{"compound": "film of Ru (0001) on MgCO3 (10−14) (calcite type)", "method": "r²SCAN+rVV10", "spacing [Å]": 2.30}